| Compound | Space group | Case | lab value | Theory | Remark | Magnetic moment per atom [μB/atom] |
|---|---|---|---|---|---|---|
| VAu₅ | P2/m | - | - | LDA (VWN) | - | 0.0 |
| D019 WCo₃ | - | - | - | DFT-r2SCAN | - | 0.4 |
| LiLu₂RuO₆ | P2₁/c | lattice fixed to that of LiLa₂RuO₆ | - | DFT-r2SCAN | - | 0.3 |
| Sr2IrRuFe2Pb4 | C222 | - | - | HSEsol | - | 0.7 |
| V₃In | Pm3̄n | - | - | DFT-PBEsol | - | 0.1 |
| Mo₂Co₃Ni | P6̄m2 | - | - | DFT-r2SCAN | - | 0.8 |
| Sr₈Co₃Ru | Pm3̄m | lattice fixed to that of Sr₈RuIr₃ | - | DFT-HSE06 | doubtful | 0.5 |
| MnInAl | P4₂/mmc | - | - | AM05 | not the ground state | 0.5 |
| manganous oxide (MnO) | P6₃mc | lattice fixed to that of CdO | - | TPSS | - | 2.5 |
| PrOF | P4/nmm | - | - | HISS | - | 0.7 |
| CaRh₂O₆ | P3̄1m | - | - | HSE12s | - | 0.4 |
| Hg₂MnZnS₂Se₂ | P1 | - | - | OFR2 | - | 0.0 |
| SnGeMo2O8 | Imm2 | - | - | DFT-r2SCAN | not the ground state | 0.3 |
| L12 Mn3Ge | Pm-3m | - | Mn3Ge (D0_22, I4/mmm): saturation moment per atom 0.23 μB (298 K, composition Mn3.4Ge) | SCAN+rVV10 | - | 2.2 |
| Sc₂MnNi₂Sn | P3̄m1 | lattice fixed to that of Sc₂MnRu₂Sn | - | v2-sregTM | - | 0.7 |
| TiNb2Mn3 | P4/mmm | +1% uniaxial strain along [100] | - | DFT-PBEsol | - | 0.0 |
| TiCo2Ge | Fm-3m | +2% biaxial strain in the (110) plane | unstrained TiCo2Ge (L2_1, Fm-3m): saturation moment per atom 0.485 μB | DFT-HSE06 | doubtful | 0.5 |
| Ba2RuInO6 | Fm-3m | +1.5% biaxial strain in the (111) plane | - | AM05 | not the ground state | 0.3 |
| Li₂ScMnSe₄ | P2/m | - | - | DFT (LDA) | - | 0.5 |
| TaRhCo₄ | F4̄3m | - | - | OFR2 | - | 1.0 |
| Fe₇Pt | Im3̄m | - | - | DFT-r2SCAN | - | 2.5 |
| wolframite nickel tungsten oxide | - | +1% biaxial strain parallel to (001) | - | DFT-r2SCAN | not the ground state | 0.3 |
| Fe2Co3Ge | P-3m1 | - | - | MS-PBEl | - | 1.8 |
| TiCo2Ga | Fm-3m | +1.5% biaxial strain in the (001) plane | unstrained TiCo2Ga (L2_1, Fm-3m): saturation moment per atom 0.205 μB | WC | - | 0.2 |